V2PtGe (P4/mmm, #123); r²SCAN; best other order less best altermagnet 4.1 meV per magnetic atom